Relaxed structures from a DFT study of In on Al's site near the interface of amorphous Al2O3 on amorphous In3GaZn2O8

They can include metastable forms and reference structures, such as a clean host or a free molecule. Learned potentials proposed many of the starting structures, and made any amorphous part.

A periodic cell (Al51Ga10In31O158Zn20), relaxed in r2SCAN:
270
Lattice="11 0 0 0 11 0 0 0 26.1985" pbc="T T T"
O 7.548 9.501 0.225
In 8.281 3.513 0.31
In 2.588 3.816 0.647
O 5.672 7.111 0.566
Zn 3.484 0.368 0.77
O 10.935 10.457 0.787
Ga 5.8 5.242 1.041
Zn 7.148 0.224 1.081
O 6.01 3.169 1.117
O 9.306 5.11 1.107
In 3.607 7.453 1.143
O 1.443 7.571 1.191
In 9.347 9.104 1.178
O 3.933 5.218 1.434
In 0.068 6.085 1.637
O 9.15 2.257 1.719
Zn 10.982 2.715 1.741
O 3.23 9.673 1.72
Zn 1.281 9.457 1.796
O 3.286 2.093 1.886
O 1.097 4.195 2.286
O 5.791 0.121 2.474
O 9.422 7.484 2.513
O 0.837 1.116 2.594
O 8.685 10.589 2.6
In 5.322 2.145 2.785
O 6.53 5.622 2.78
Zn 8.447 5.692 2.766
O 4.01 7.288 3.209
Ga 10.334 0.209 3.26
Zn 4.163 5.212 3.444
Ga 2.345 1.65 3.497
Zn 8.838 2.747 3.573
O 0.194 9.531 3.582
In 4.278 9.549 3.557
O 0.563 6.61 3.764
O 7.126 1.999 3.947
O 9.477 4.509 4.062
O 4.693 3.53 4.2
Ga 10.152 7.821 4.222
O 6.127 8.962 4.235
O 3.517 0.446 4.286
Zn 2.359 7.188 4.324
In 7.25 10.731 4.255
In 0.677 4.515 4.403
O 9.955 1.437 4.568
In 6.402 6.932 4.596
O 1.772 2.678 4.927
O 2.692 5.356 4.862
O 8.522 7.157 5.092
O 2.942 8.806 5.222
Zn 1.155 9.594 5.313
In 6.299 2.905 5.646
O 6.837 5.024 5.697
O 8.737 10.146 5.711
O 6.288 0.541 6.013
O 10.835 8.209 5.968
Zn 4.267 0.551 6.07
In 8.95 5.017 6.107
In 3.145 3.968 6.255
O 5.165 6.983 6.313
O 0.114 4.896 6.38
In 9.198 1.043 6.481
Zn 1.205 1.63 6.538
O 4.495 2.428 6.628
O 8.141 2.969 6.741
O 1.196 10.702 6.856
In 8.846 8.43 6.951
Zn 0.382 6.639 7.086
In 3.886 8.312 7.144
Zn 5.873 5.524 7.347
O 10.628 2.028 7.511
O 4.284 10.348 7.634
O 9.361 6.457 7.701
O 2.127 2.878 7.762
O 1.805 7.798 7.878
In 6.429 10.786 8.016
O 4.179 4.76 8.102
O 7.149 8.772 8.119
Ga 0.936 9.501 8.198
O 8.368 0.578 8.389
In 4.005 2.572 8.72
O 10.185 9.183 8.816
O 5.958 1.742 8.9
In 7.801 2.78 8.851
O 6.842 4.829 8.925
In 0.388 3.062 9.103
Zn 8.632 5.618 9.291
O 4.36 8.088 9.29
O 9.453 3.87 9.712
Zn 2.32 7.518 9.823
O 1.792 9.696 9.838
In 3.927 10.149 9.882
O 3.237 1.12 10.019
In 4.863 5.197 10.076
In 6.574 8.244 10.067
In 9.285 0.068 10.164
O 6.041 10.306 10.247
O 10.833 1.39 10.398
O 1.854 3.742 10.402
O 8.532 7.218 10.45
Ga 10.192 8.059 10.356
O 0.57 6.917 10.626
Zn 1.466 0.464 10.672
O 4.659 3.245 10.731
Zn 5.982 1.597 10.911
O 7.972 1.657 10.88
O 3.23 6.298 11.062
O 6.048 6.476 11.189
O 9.882 9.525 11.532
Ga 3.021 2.73 11.564
In 9.286 2.916 11.84
In 1.458 5.302 11.854
O 3.734 9.524 12.01
Zn 7.925 6.334 12.147
O 2.105 1.283 12.328
In 4.503 7.471 12.293
O 10.872 3.997 12.435
O 7.99 4.487 12.598
O 6.286 8.601 12.589
O 5.296 1.245 12.685
Zn 5.519 10.363 12.751
O 2.914 4.055 12.856
O 10.036 1.388 13.316
Ga 9.94 8.953 13.3
O 8.717 7.548 13.496
Ga 0.856 1.427 13.621
In 2.467 9.448 13.638
O 0.638 8.355 13.732
O 0.938 5.641 14.034
O 3.424 7.504 13.999
Ga 5.892 2.046 14.199
O 5.699 3.891 14.244
Al 10.983 4.2 14.164
Al 7.551 4.182 14.279
Zn 3.866 4.483 14.357
O 7.705 2.384 14.481
In 7.139 8.496 14.539
O 6.336 10.423 14.643
O 1.333 10.927 14.575
O 0.944 2.858 14.766
O 9.417 9.907 14.817
O 9.465 4.463 15.042
Al 0.773 7.072 14.954
In 9.162 1.062 15.222
O 7.297 5.677 15.336
O 3.094 9.364 15.706
Al 3.663 7.615 15.841
O 5.245 1.549 15.922
O 4.062 5.744 15.898
Al 8.981 5.955 15.942
O 10.229 7.228 15.858
O 5.638 7.656 15.909
O 1.948 6.875 16.224
Al 6.143 0.035 16.26
O 3.014 3.508 16.307
Al 9.782 8.936 16.297
Al 1.85 10.502 16.257
Al 5.785 5.823 16.37
Al 1.251 2.628 16.53
O 8.095 8.428 16.593
O 10.408 2.037 16.728
Al 2.391 5.179 16.695
O 7.822 0.366 16.777
O 2.083 1.117 16.876
O 0.309 9.699 16.907
Al 4.543 2.84 16.962
O 0.648 4.314 17.043
O 5.739 4.157 17.22
Al 9.781 3.577 17.382
O 5.517 9.82 17.374
O 8.883 5.148 17.518
Al 6.556 8.254 17.46
O 8.04 2.857 17.808
O 6.63 6.39 17.945
O 3.898 7.72 17.867
Al 7.274 4.43 18.098
O 2.622 10.221 18.202
Al 7.904 1.201 18.329
Al 4.12 9.379 18.34
O 4.212 2.001 18.463
O 2.559 5.285 18.459
Al 0.859 9.593 18.636
Al 2.539 1.103 18.705
O 1.444 2.586 18.772
Al 2.733 6.947 18.943
Al 1.096 4.369 19.06
O 1.322 7.952 19.068
O 6.468 0.58 19.183
O 10.173 3.481 19.194
O 6.864 8.542 19.217
O 10.16 9.075 19.229
O 9.324 0.856 19.33
O -0.001 5.719 19.418
O 0.813 0.226 19.454
Al 10.875 1.843 19.467
Al 7.219 6.81 19.66
Al 10.672 7.415 19.841
O 7.512 4.708 19.86
Al 5.062 1.506 19.972
Al 9.417 5.025 19.992
O 8.92 6.805 20.057
O 4.574 9.346 20.124
Al 9.468 10.328 20.228
Al 6.391 9.973 20.283
O 3.342 0.859 20.421
O 3.4 6.799 20.581
O 5.913 6.352 20.799
O 1.766 4.361 20.947
O 5.941 2.794 20.956
O 7.972 10.242 21.073
O 0.43 1.914 21.191
Al 0.991 0.177 21.335
Al 6.127 4.612 21.282
Al 4.865 7.743 21.283
O 2.081 9.751 21.341
O 5.553 0.327 21.427
O 0.28 7.337 21.505
Al 3.777 10.419 21.509
O 10.445 10.367 21.649
O 9.768 4.684 21.735
Al 2.962 5.477 21.66
O 6.242 8.723 21.925
Al 1.357 3.051 22.091
O 4.347 4.481 22.157
Al 1.757 8.175 22.25
Al 6.465 1.653 22.288
Al 0.196 5.738 22.459
O 3.684 8.378 22.535
Al 7.606 9.514 22.633
O 8.171 2.102 22.773
O 7.197 4.731 22.776
Al 8.742 3.828 22.907
O 1.988 6.331 22.881
O 2.724 2.378 23.051
O 1.046 0.36 23.159
O 0.66 4.053 23.322
O 3.908 10.903 23.344
Al 10.66 10.082 23.387
Al 4.127 3.339 23.507
O 9.073 8.999 23.465
O 7.017 10.965 23.629
O 5.585 2.334 23.695
O 5.162 6.43 23.734
O 0.867 8.794 23.724
Al 2.511 0.798 23.912
O 10.369 6.257 23.934
Al 4.274 7.831 24.101
Al 6.635 5.718 24.163
Al 8.351 1.086 24.275
Al 9.297 7.525 24.444
Al 5.338 10.758 24.393
O 9.929 0.345 24.601
O 9.308 3.714 24.591
O 7.605 7.117 24.731
O 5.41 9.046 24.785
Al 0.032 4.019 24.947
In 1.091 7.231 25.151
O 4.002 3.399 25.29
O 3.099 7.639 25.334
O 2.083 0.552 25.583
Al 5.641 2.499 25.615
O 6.616 4.631 25.558
O 7.459 1.695 25.676
Al 0.307 0.722 25.805
O 5.051 0.754 25.822
Al 6.603 8.196 25.789
O 1.056 5.139 25.911
O 10.133 7.836 25.938
O 0.388 2.532 25.951

A periodic cell (Al51Ga10In31O158Zn20), relaxed in r2SCAN:
270
Lattice="11 0 0 0 11 0 0 0 26.1985" pbc="T T T"
In 8.316 3.494 0.314
O 7.511 9.479 0.26
O 0.165 10.227 0.461
In 2.546 3.809 0.617
O 5.654 7.092 0.58
Zn 6.83 0.197 0.836
Zn 3.509 0.385 0.755
O 5.98 3.166 1.137
O 9.268 5.149 1.057
Ga 5.785 5.214 1.056
In 3.604 7.429 1.172
In 9.329 9.159 1.206
O 3.906 5.207 1.438
O 1.441 7.684 1.395
In 0.101 6.042 1.543
O 9.183 2.251 1.718
Zn 0.035 2.568 1.682
O 3.266 9.709 1.739
O 3.266 2.072 1.888
Zn 1.339 9.701 2.044
O 1.064 4.081 2.316
O 5.802 0.114 2.468
O 9.436 7.497 2.496
O 0.85 0.901 2.597
Zn 8.456 5.718 2.734
O 8.803 10.57 2.666
In 5.319 2.132 2.798
O 6.532 5.607 2.779
O 4.024 7.271 3.228
Zn 4.139 5.178 3.443
Ga 10.329 0.173 3.502
Ga 2.34 1.61 3.488
Zn 8.837 2.759 3.54
In 4.295 9.525 3.579
O 0.554 6.549 3.738
O 0.214 9.504 3.68
O 7.14 1.986 3.953
O 9.441 4.521 4.053
O 4.69 3.51 4.211
Ga 10.164 7.765 4.208
O 6.153 8.952 4.227
In 7.259 10.729 4.214
O 3.534 0.425 4.287
Zn 2.339 7.153 4.302
In 0.644 4.469 4.388
O 10.01 1.544 4.636
In 6.393 6.911 4.584
O 1.764 2.624 4.917
O 2.675 5.322 4.85
O 8.513 7.154 5.087
O 2.953 8.758 5.225
Zn 1.179 9.519 5.401
In 6.3 2.891 5.65
O 6.823 5.008 5.696
O 8.801 10.18 5.661
O 6.306 0.522 6.008
O 10.829 8.154 5.969
Zn 4.275 0.536 6.073
In 8.935 5.022 6.097
In 3.137 3.938 6.239
O 5.172 6.975 6.312
O 0.096 4.864 6.374
In 9.162 1.069 6.506
Zn 1.187 1.611 6.544
O 4.495 2.409 6.633
O 8.128 2.976 6.768
In 8.849 8.436 6.922
O 1.223 10.682 6.891
Zn 0.372 6.601 7.104
In 3.884 8.287 7.153
Zn 5.863 5.509 7.345
O 10.628 1.968 7.559
O 4.282 10.33 7.632
O 9.35 6.452 7.697
O 2.113 2.874 7.755
O 1.792 7.784 7.89
In 6.416 10.78 8.022
O 4.167 4.75 8.096
O 7.153 8.769 8.09
Ga 0.93 9.491 8.232
O 8.345 0.57 8.403
In 3.987 2.568 8.721
O 10.174 9.18 8.818
O 5.939 1.736 8.909
In 7.777 2.786 8.873
O 6.828 4.829 8.932
In 0.377 3.055 9.113
Zn 8.626 5.615 9.286
O 4.359 8.073 9.287
O 9.443 3.868 9.719
Zn 2.3 7.509 9.833
O 1.787 9.678 9.867
In 3.922 10.139 9.883
O 3.223 1.108 10.012
In 6.566 8.228 10.036
In 4.841 5.199 10.072
In 9.274 0.075 10.174
O 6.038 10.285 10.236
O 10.824 1.389 10.425
O 1.841 3.743 10.405
O 8.514 7.215 10.444
Ga 10.172 8.057 10.359
O 0.546 6.91 10.629
Zn 1.459 0.46 10.68
O 4.639 3.246 10.73
Zn 5.963 1.602 10.915
O 7.955 1.665 10.885
O 3.213 6.298 11.067
O 6.031 6.477 11.182
O 9.861 9.523 11.531
Ga 3.007 2.734 11.569
In 9.27 2.923 11.85
In 1.44 5.303 11.861
O 3.73 9.527 12.008
Zn 7.903 6.343 12.149
O 2.1 1.285 12.334
In 4.495 7.473 12.294
O 10.854 4.007 12.447
O 7.974 4.497 12.6
O 6.274 8.596 12.6
O 5.28 1.242 12.682
Zn 5.51 10.359 12.755
O 2.898 4.06 12.856
O 10.018 1.39 13.311
Ga 9.923 8.955 13.301
O 8.704 7.548 13.497
Ga 0.839 1.429 13.618
In 2.448 9.451 13.626
O 0.622 8.352 13.719
O 3.402 7.511 13.991
O 0.933 5.639 14.051
Ga 5.879 2.05 14.191
O 5.681 3.894 14.238
Al 10.968 4.204 14.177
Al 7.531 4.189 14.279
Zn 3.848 4.483 14.358
O 7.691 2.39 14.471
In 7.128 8.503 14.543
O 6.326 10.434 14.64
O 1.3 10.919 14.562
O 0.924 2.855 14.767
O 9.397 9.91 14.816
Al 0.754 7.08 14.952
O 9.446 4.467 15.051
In 9.147 1.069 15.217
O 7.277 5.686 15.335
O 3.081 9.379 15.692
Al 3.645 7.629 15.832
O 5.231 1.56 15.913
O 4.041 5.758 15.886
Al 8.96 5.968 15.941
O 10.21 7.239 15.854
O 5.621 7.668 15.905
O 1.928 6.899 16.224
Al 1.828 10.505 16.243
Al 6.128 0.048 16.255
O 2.996 3.519 16.29
Al 9.762 8.943 16.299
Al 5.763 5.836 16.366
Al 1.231 2.633 16.536
O 8.077 8.437 16.598
O 10.385 2.046 16.725
Al 2.362 5.191 16.671
O 7.806 0.379 16.77
O 2.069 1.119 16.852
Al 4.525 2.856 16.945
O 0.291 9.703 16.904
O 0.625 4.331 17.018
O 5.72 4.17 17.213
Al 9.765 3.597 17.364
O 5.5 9.835 17.369
O 8.867 5.169 17.52
Al 6.534 8.264 17.46
O 8.021 2.878 17.797
O 3.874 7.742 17.844
O 6.603 6.403 17.945
Al 7.255 4.45 18.096
O 2.597 10.232 18.193
Al 7.886 1.224 18.315
Al 4.097 9.396 18.325
O 4.189 2.013 18.441
O 2.538 5.301 18.429
Al 0.834 9.607 18.634
Al 2.519 1.111 18.683
O 1.416 2.588 18.723
Al 2.706 6.963 18.91
Al 1.091 4.379 19.057
O 1.308 7.979 19.104
O 6.451 0.599 19.169
O 10.165 3.5 19.175
O 6.832 8.554 19.218
O 10.136 9.088 19.223
O 9.303 0.875 19.318
O 0.008 5.741 19.437
O 0.794 0.234 19.459
Al 10.858 1.857 19.455
Al 7.202 6.82 19.661
Al 5.042 1.533 19.947
O 7.489 4.732 19.856
Al 10.648 7.433 19.865
Al 9.415 5.038 19.984
O 8.904 6.815 20.038
O 4.542 9.37 20.115
Al 9.437 10.345 20.207
Al 6.368 9.995 20.276
O 3.321 0.878 20.396
O 3.415 6.804 20.522
O 5.913 6.389 20.828
O 5.905 2.827 20.927
O 1.816 4.313 20.87
O 7.952 10.235 21.066
O 0.422 1.932 21.18
Al 0.966 0.204 21.348
Al 6.111 4.64 21.278
Al 4.828 7.771 21.258
O 5.534 0.358 21.404
O 2.062 9.784 21.398
Al 3.761 10.456 21.478
Al 2.945 5.484 21.592
O 0.173 7.402 21.557
O 10.407 10.42 21.633
O 9.777 4.674 21.705
O 6.188 8.762 21.93
Al 1.348 3.086 22.065
O 4.345 4.533 22.148
Al 6.438 1.694 22.255
Al 1.721 8.155 22.267
Al 0.162 5.784 22.524
O 3.65 8.33 22.547
Al 7.574 9.52 22.634
O 8.139 2.147 22.707
O 7.177 4.762 22.779
O 1.949 6.337 22.764
Al 8.74 3.873 22.895
O 2.735 2.398 22.992
O 0.993 0.415 23.218
O 0.685 4.081 23.311
Al 10.54 10.11 23.345
O 3.907 10.904 23.313
Al 4.109 3.385 23.49
O 9.033 8.957 23.459
O 7.018 10.998 23.611
O 5.561 2.362 23.669
O 0.773 8.857 23.688
Al 2.532 0.84 23.855
O 5.073 6.381 23.916
O 10.184 6.068 23.955
Al 4.223 7.836 24.132
Al 8.341 1.192 24.233
Al 6.597 5.7 24.19
Al 5.345 10.758 24.346
Al 9.284 7.447 24.436
O 9.86 0.348 24.567
O 9.306 3.58 24.567
O 7.577 7.089 24.75
O 5.424 9.047 24.758
Al 0.001 4.13 24.922
O 3.984 3.391 25.278
O 3.05 7.872 25.401
O 2.171 0.575 25.533
O 6.588 4.556 25.547
Al 0.368 0.723 25.614
O 7.43 1.738 25.645
Al 5.66 2.584 25.584
In 1.063 8.319 25.621
O 5.114 0.743 25.817
Al 6.582 8.171 25.785
O 0.393 2.502 25.89
O 1.042 5.1 25.999
O 10.056 7.826 25.958

A periodic cell (Al51Ga10In31O158Zn20, charge -1, net moment 1 μB), relaxed in r2SCAN:
270
Lattice="11 0 0 0 11 0 0 0 26.1985" pbc="T T T"
O 7.505 9.514 0.222
In 8.255 3.538 0.31
O 5.595 7.103 0.449
In 2.547 3.826 0.638
O 10.932 10.454 0.741
Zn 3.457 0.394 0.762
Zn 6.86 0.211 0.897
O 9.202 5.194 1.049
Ga 5.757 5.261 1.002
O 6.029 3.224 1.09
In 3.543 7.451 1.137
O 1.382 7.588 1.149
In 9.314 9.157 1.191
O 3.898 5.223 1.417
In 0.009 6.09 1.633
O 9.147 2.303 1.706
Zn 10.987 2.671 1.737
O 3.215 9.675 1.68
Zn 1.259 9.481 1.798
O 3.277 2.108 1.874
O 1.051 4.2 2.257
O 5.744 0.149 2.456
O 9.408 7.508 2.507
O 0.838 1.09 2.599
O 6.481 5.673 2.733
O 8.728 10.578 2.66
In 5.33 2.184 2.766
Zn 8.403 5.722 2.765
O 3.969 7.308 3.183
Ga 10.345 0.201 3.337
Zn 4.178 5.24 3.441
Ga 2.345 1.652 3.499
In 4.25 9.551 3.548
Zn 8.835 2.754 3.566
O 0.225 9.527 3.596
O 0.55 6.614 3.743
O 7.121 2.007 3.937
O 9.454 4.536 4.033
O 4.695 3.546 4.181
Ga 10.15 7.833 4.219
O 6.122 8.973 4.177
In 7.247 10.741 4.232
O 3.489 0.432 4.29
Zn 2.339 7.192 4.338
In 0.662 4.519 4.387
O 9.976 1.482 4.591
In 6.405 6.958 4.606
O 2.685 5.358 4.84
O 1.766 2.688 4.92
O 8.52 7.174 5.092
O 2.949 8.798 5.234
Zn 1.172 9.594 5.337
In 6.286 2.906 5.644
O 6.827 5.032 5.678
O 8.739 10.165 5.71
O 6.276 0.543 6.001
O 10.837 8.211 5.967
Zn 4.255 0.55 6.07
In 8.94 5.03 6.096
In 3.125 3.99 6.26
O 5.173 7.003 6.321
O 0.102 4.904 6.363
In 9.181 1.061 6.49
Zn 1.192 1.644 6.539
O 4.472 2.434 6.614
O 8.129 2.983 6.743
O 1.199 10.712 6.872
In 8.848 8.448 6.957
Zn 0.372 6.641 7.095
In 3.88 8.313 7.165
Zn 5.874 5.53 7.341
O 10.62 2.023 7.53
O 4.277 10.357 7.649
O 9.357 6.466 7.7
O 2.11 2.898 7.768
O 1.794 7.8 7.898
In 6.42 10.797 8.017
O 4.175 4.767 8.095
O 7.147 8.79 8.128
Ga 0.928 9.508 8.213
O 8.352 0.598 8.403
In 3.992 2.576 8.712
O 10.175 9.188 8.829
O 5.945 1.751 8.897
In 7.792 2.795 8.858
O 6.837 4.839 8.925
In 0.373 3.07 9.114
Zn 8.627 5.631 9.289
O 4.359 8.091 9.311
O 9.445 3.884 9.738
Zn 2.307 7.517 9.841
O 1.78 9.704 9.857
In 3.913 10.161 9.889
O 3.211 1.136 10.025
In 4.854 5.209 10.069
In 6.569 8.249 10.072
In 9.257 0.072 10.184
O 6.026 10.319 10.279
O 10.802 1.407 10.431
O 1.825 3.743 10.427
Ga 10.187 8.064 10.37
O 8.528 7.218 10.465
Zn 1.437 0.47 10.683
O 4.646 3.255 10.727
O 0.563 6.921 10.659
Zn 5.968 1.621 10.91
O 7.955 1.68 10.903
O 3.22 6.293 11.073
O 6.049 6.463 11.208
Ga 3.011 2.725 11.562
O 9.887 9.526 11.554
In 9.296 2.919 11.856
In 1.447 5.3 11.879
O 3.733 9.516 12.014
Zn 7.919 6.334 12.159
O 2.099 1.276 12.339
In 4.502 7.464 12.298
O 10.851 4.017 12.5
O 6.291 8.597 12.592
O 5.27 1.245 12.68
O 8.023 4.502 12.675
Zn 5.532 10.364 12.694
O 2.905 4.045 12.863
Ga 9.949 8.938 13.313
O 10.045 1.403 13.351
O 8.722 7.534 13.521
Ga 0.868 1.422 13.648
In 2.47 9.444 13.64
O 0.645 8.344 13.752
O 3.424 7.497 14.005
O 0.956 5.631 14.079
Ga 5.879 2.006 14.202
Al 0.005 4.19 14.229
O 5.659 3.858 14.256
Al 7.469 4.153 14.297
Zn 3.824 4.454 14.388
O 7.691 2.374 14.499
In 7.149 8.525 14.53
O 6.351 10.457 14.618
O 1.332 10.912 14.587
O 0.983 2.848 14.795
O 9.416 9.899 14.827
Al 0.785 7.07 14.98
In 9.176 1.064 15.241
O 9.555 4.402 15.251
O 7.312 5.617 15.379
O 3.117 9.367 15.705
Al 3.671 7.616 15.841
O 5.246 1.543 15.937
O 4.066 5.746 15.909
O 10.241 7.221 15.881
O 5.654 7.641 15.891
Al 8.979 5.967 15.996
Al 6.156 0.037 16.248
O 1.964 6.896 16.245
O 3.033 3.521 16.329
Al 9.788 8.929 16.305
Al 1.865 10.493 16.267
Al 5.782 5.816 16.388
Al 1.286 2.629 16.565
O 8.102 8.393 16.587
Al 2.41 5.203 16.727
O 7.834 0.347 16.772
O 10.448 2.026 16.754
O 2.119 1.112 16.864
O 0.322 9.678 16.908
Al 4.545 2.828 16.98
O 0.693 4.339 17.05
O 5.73 4.151 17.246
Al 9.794 3.622 17.266
O 5.525 9.816 17.333
Al 6.546 8.256 17.441
O 8.889 5.19 17.592
O 8.055 2.861 17.712
O 3.929 7.724 17.881
O 6.619 6.389 17.953
Al 7.285 4.411 18.09
O 2.609 10.21 18.178
Al 7.893 1.224 18.303
Al 4.128 9.4 18.318
O 4.196 1.984 18.473
O 2.583 5.31 18.494
Al 0.879 9.572 18.638
Al 2.529 1.092 18.706
O 1.452 2.588 18.734
Al 1.096 4.375 19.038
Al 2.811 6.961 19.017
O 10.178 3.49 19.127
O 1.363 7.941 19.115
O 6.46 0.614 19.164
O 6.871 8.566 19.186
O 10.168 9.062 19.212
O 9.309 0.857 19.298
O 0.799 0.23 19.413
Al 10.856 1.848 19.391
O 0.009 5.723 19.422
Al 7.215 6.861 19.636
O 7.532 4.609 19.85
Al 10.671 7.409 19.832
Al 9.411 5.011 19.926
Al 5.029 1.476 19.977
O 8.907 6.792 20.027
O 4.564 9.492 20.043
Al 9.446 10.326 20.189
Al 6.342 9.967 20.256
O 3.29 0.871 20.447
O 3.482 6.768 20.664
O 5.986 6.298 20.792
O 5.896 2.788 20.948
O 1.759 4.337 20.926
O 7.945 10.246 21.03
O 0.386 1.92 21.139
Al 6.188 4.564 21.212
Al 0.966 0.19 21.291
O 2.023 9.742 21.298
O 5.548 0.333 21.428
O 0.229 7.357 21.509
Al 3.744 10.357 21.472
O 10.413 10.378 21.618
O 9.747 4.694 21.698
Al 2.928 5.44 21.672
Al 4.967 7.487 21.654
O 6.236 8.727 21.906
Al 1.301 3.045 22.062
O 4.33 4.492 22.215
Al 1.718 8.185 22.23
Al 6.451 1.654 22.262
Al 0.145 5.756 22.444
O 3.64 8.472 22.534
Al 7.596 9.545 22.597
O 8.15 2.128 22.739
O 7.174 4.738 22.748
Al 8.731 3.851 22.886
O 1.947 6.34 22.855
O 2.663 2.376 23.027
O 1.01 0.364 23.122
O 0.615 4.06 23.297
O 3.881 10.926 23.329
O 5.186 6.675 23.412
O 9.046 9.009 23.439
Al 10.631 10.089 23.354
Al 4.079 3.293 23.485
O 7.016 10.983 23.615
O 5.54 2.289 23.673
O 0.848 8.809 23.718
Al 2.471 0.797 23.876
O 10.308 6.276 23.914
Al 6.543 5.765 24.064
Al 4.201 7.953 24.117
Al 8.346 1.129 24.247
Al 9.234 7.539 24.428
Al 5.322 10.837 24.353
O 9.907 0.361 24.569
O 9.278 3.716 24.576
O 7.526 7.136 24.678
O 5.357 9.12 24.803
Al 0.006 4.008 24.931
In 1.018 7.247 25.15
O 3.954 3.382 25.265
O 3.07 7.527 25.305
O 6.445 4.638 25.427
O 2.073 0.554 25.551
O 7.436 1.757 25.622
Al 5.641 2.59 25.572
Al 0.292 0.72 25.775
O 5.09 0.783 25.843
Al 6.564 8.226 25.765
O 0.373 2.526 25.925
O 1 5.148 25.892
O 10.051 7.874 25.919
